[r2SCAN meta-GGA] reduced-density amorphous InGaZnO₄ (ρ = 5.24 g cm⁻³), O atom (bonded to 1 In, 1 Ga and 2 Zn; 3.19 Å from the defect) at an O vacancy (charge +2; the missing O was bonded to 1 In, 1 Ga and 1 Zn; nearest metals In at 2.5 Å, Zn at 2.7 Å, Ga at 2.8 Å, Zn at 3.0 Å and In at 3.1 Å) (remark: not checked against measurements; a learned potential made the glass; without the cell's charged background, about 0.2 eV higher per unit of positive charge; with the core hole its sign may differ): initial-state O 1s core-level binding energy shift relative to the O average in the defect-free film = 0.68 eV, ΔEB(O 1s, initial state) with respect to the same site in the defect-free cell = 0.00 eV